Task: estimate the DFT-r2SCAN result for monoclinic Zr$_{3}$Ti$_{2}$TaN$_{6}$ (space group C2/m).
Answer: density of states within about 0.4 eV of the Fermi level 0.387 states/eV per atom

Q: What does r2SCAN+D3(BJ) give for a two-dimensional crystal of triclinic BiTe$_{2}$Br$_{4}$ (space group P-1) (1-layer)?
A: The formation energy is -0.6 eV/atom.

Task: estimate the DFT-r2SCAN result for a neutral Sc-on-Y antisite (ScY) in tetragonal YScRhPt (space group P4mm) (pure-element reservoirs, 32-atom supercell).
Answer: formation energy -0.1 eV

Q: What does DFT-HSE06 give for the (11-20) surface plane of trigonal KLiMnCl$_{6}$ (space group P312) (6.2 Å thick)?
A: The mean distance to the nearest neighbour is 2.411 Å, the distance between the film's outermost nuclei is 5.758 Å and the shortest distance between two atoms is 2.221 Å.

Q: What does DFT-PBEsol give for orthorhombic Sc$_{5}$TiIn$_{6}$ (space group Immm)?
A: The lowest optical phonon at the zone centre (negative if imaginary) is 73.63 cm⁻¹.

Q: What does DFT-HSE06 give for rhombohedral Pb$_{2}$CdSnSe$_{4}$ (space group R3m)?
A: The volume is 27 Å³/atom.

Task: estimate the DFT-r2SCAN result for a neutral N interstitial in Hf2InN (space group R3m) (28-atom cell).
Answer: largest shift of a host atom 0.124 Å

Task: estimate the optPBE-vdW result for Mn substituting for Ti (next to 1 Al, 12 Fe and 3 Ti) in Ti3Fe8Al (space group P3m1) (1 in 9) (remark: doubtful: it includes the strain energy of another functional's geometry).
Answer: substitution energy 1.2 eV

Task: estimate the r2SCAN+D3(BJ) result for the (010) surface plane of orthorhombic ZnP$_{2}$ (space group Pna2$_{1}$) (10.2 Å thick).
Answer: surface energy 1.4 J/m2

Task: estimate the r2SCAN+SOC result for the (001) surface plane of tetragonal WPt$_{8}$ (space group I4/mmm) (5.8 Å thick).
Answer: density of states within about 0.2 eV of the Fermi level 1.043 states/eV per atom

Q: What does r2SCAN+SOC give for tetragonal HfTiTa$_{2}$Ge$_{2}$ (space group I4mm)?
A: The density of states within about 0.2 eV of the Fermi level is 0.444 states/eV per atom.

Task: estimate the DFT-HSE06 result for O substituting for N (site 1 of 3) in Zr6N5 (space group C2/m) (1 in 15).
Answer: substitution energy -1.1 eV

Q: What does OFR2 give for a neutral Pd-on-Al antisite in Y3PdNiCuAl3 (space group P3) (27-atom cell)?
A: The density of states within about 0.4 eV of the Fermi level is 0.682 states/eV per atom.

Q: What does DFT-PBEsol give for monoclinic In$_{4}$GaBAs$_{6}$ (space group Pm)?
A: The reflectance at 589 nm is 39.93 %, the refractive index at 589 nm is 3.969, the extinction coefficient at 589 nm is 1.319, the refractive index at 193 nm is 1.054 and the extinction coefficient at 193 nm is 2.422.

Task: estimate the optPBE-vdW result for the (100) surface of BaSr3Pd (space group I4mm) (12.1 Å film).
Answer: work function 2.7 eV

Q: What does DFT-r2SCAN give for the (311) surface plane of L12 Ni$_{3}$Ge (6.4 Å thick)?
A: The mean distance to the nearest neighbour is 2.353 Å, the distance between the film's outermost nuclei is 5.164 Å and the shortest distance between two atoms is 2.332 Å.